Calculated properties

HSE predicts that K4SI2 (I4/mmm, tetragonal) has a calculated least direct gap of 2.49 eV, a calculated band gap with spin-orbit coupling of 2.45 eV and a calculated least direct gap with spin-orbit coupling of 2.45 eV.

r²SCAN predicts that CaCu5-type LaCo5 has a mean Bader charge (La) of 1.40 e and a mean Bader charge (Co) of -0.28 e.

r²SCAN + SOC predicts that RbHCl (P2_1/c, monoclinic) has a valence spin splitting of 0.00 meV, a valence spin splitting coefficient α of 0.00 eV Å, a conduction spin splitting of 0.00 meV and a conduction spin splitting coefficient α of 0.00 eV Å.

r²SCAN predicts that La3NpO4Cl4 (P4mm, tetragonal) has a formation energy of -3.41 eV per atom.

r²SCAN+rVV10 predicts that C9H11NOS (P-1) has a distance to the next valence band of 0.12 eV.

r²SCAN predicts that BaSr3O4 (Cmmm) has an electron density of states mass of 0.67 m_e, an effective density of conduction states at 300 K of 1.4e+19 per cm³, a distance to the next conduction band of 0.09 eV, a hole mass of 1.6 m_e, a hole density of states mass of 3.1 m_e and an effective density of valence states at 300 K of 1.4e+20 per cm³.

HSE gives KLu5Se8 (C2/m, monoclinic) a calculated band gap of 2.35 eV.

r²SCAN predicts that TiIrP (Pnma, orthorhombic) has an interband ε2 (3 eV) of 17 and an interband ε2 (5 eV) of 9.5.

HSE predicts that CsHPO3F (P-1) has a calculated least direct gap of 7.16 eV and a calculated band gap with spin-orbit coupling of 7.16 eV.

r²SCAN predicts that Mg3Ag12Zn (P4/mmm, tetragonal) has a mean Bader basin volume (Mg) of 6.2 Å³, a mean Bader basin volume (Ag) of 20.3 Å³ and a mean Bader basin volume (Zn) of 14.0 Å³.

r²SCAN+rVV10 predicts that SnBi3 (R-3m, rhombohedral) has a mean Bader basin volume (Sn) of 30.7 Å³ and a mean Bader basin volume (Bi) of 34.3 Å³.

r²SCAN gives PaGe3 (Pm-3m, cubic) a colour CIELAB (L*) of 79, a colour CIELAB (a*) of 0.00, a colour CIELAB (b*) of 0.00 and a colour CIELAB (C*) of 0.00.

r²SCAN+rVV10 gives C11H16N2O6Zn (P1, triclinic) an electrons per atom (filled shells, C 2p) of 2.7, a band centre from the valence band top (filled shells, C 2p) of -4.67 eV, an electrons per atom (filled shells, O 2p) of 4.9 and a band centre from the valence band top (filled shells, O 2p) of -3.19 eV.

r²SCAN predicts that Na2PuGeS4 (P2/m, monoclinic) has a sizes of spin moments (with spin-orbit coupling, Pu) of 3.83 μB.

r²SCAN+rVV10 predicts that C14H13NOS (P2_1, monoclinic) has a quadrupole coupling size (N) of 3.38 MHz, a highest NQR line (N) of 2.74 MHz, a field gradient Vzz (S) of -28.3 ×10²¹ V/m², a field gradient's asymmetry (S) of 0.68, a quadrupole coupling size (S) of 47.4 MHz and a highest NQR line (S) of 25.5 MHz.

r²SCAN predicts that Ca8Ru3N8 (C2/m) has a formation energy of -0.81 eV per atom.

r²SCAN+U gives Ba3Ti2NbO9 (P-3m1, trigonal) a formation energy of -3.36 eV per atom.

HSE predicts that Tl3PuSb2Se6 (C2/m, monoclinic) has a calculated band gap of 1.16 eV.

r²SCAN gives Hf3MnNi12 (P4/mmm) a resistivity times mean free path along worst axis of 68.5 ×10⁻¹⁶ Ω m² and a spin polarisation of current of 9 %.

r²SCAN gives LaAuAl (Imm2, orthorhombic) an absorption of a small sphere in water (400 to 700 nm) of 19 μm²/μm³ and an absorption of a small sphere in water (700 to 1350 nm) of 5.6 μm²/μm³.

r²SCAN + SOC predicts that VCoRu2 (P4/mmm, tetragonal) has a magnetic anisotropy constant of 0.70 MJ/m³ and a magnetic anisotropy energy of 0.22 meV per magnetic atom.

r²SCAN gives BaGdZn3GaO7 (P63mc) a gap slope with pressure of 17.9 meV/GPa, a calculated gap slope with log volume of -2.26 eV, a calculated least direct gap slope with log volume of -2.26 eV, a log moment slope with log volume of 0.02 and a hydrostatic bulk modulus of 126 GPa.

r²SCAN predicts that LiPd2Tl (I4/mmm, tetragonal) has an elastic constant (C11) of 134 GPa, an elastic constant (C12) of 89.3 GPa, an elastic constant (C13) of 93.0 GPa, an elastic constant (C33) of 138 GPa, an elastic constant (C44) of 51.0 GPa and an elastic constant (C66) of 55.1 GPa.

r²SCAN+rVV10 gives LaTh4Se5 (C2/m, monoclinic) an interband ε2 (3 eV) of 6.4 and an interband ε2 (5 eV) of 5.9.